First-principles data

Sn-O bond-breaking step in wet etching of a tin-oxo resist by aqueous HF (cluster model Sn(CH3)(OH)2-OSn(OH)2CH3), 3 added explicit waters, c(etchant) = 1 mol/L, via initial addition of the new group to the metal by r²SCAN-D4/SMD//B3LYP-D4 (remark: this method missed its lab check; the metal has fewer neighbors than in many solids, so may react far more easily than its film; the metal may hold too few waters; ωB97M-V's barriers on metals are below measured ones; forms with a further bridge, which can be much lower, were left out) => overall free-energy barrier ΔG‡ (25 °C, largest climb from the reactants or any earlier minimum) 25.2 kJ mol⁻¹, decadic logarithm of the Eyring–Polanyi rate per bond in s⁻¹ at 25 °C with etchant at 1 mol dm⁻³ 8.4
the aqueous cleavage of the Si-N bond of SiF3-N(CH3)2 (a cluster model of SiCN) by water (helped by H3PO4), 3 further explicit waters, etchant at 1 mol/L, associative path by ωB97M-V/C-PCM//B3LYP-D4 (remark: this method missed its lab check; rough, as its top isn't a saddle; ωB97M-V's Si-N barriers are far below those from measured etch rates) => overall free-energy barrier ΔG‡ (25 °C, largest climb from the reactants or any earlier minimum) 63.6 kJ mol⁻¹, decadic logarithm of the Eyring–Polanyi rate per bond in s⁻¹ at 25 °C with etchant at 1 mol dm⁻³ 1.6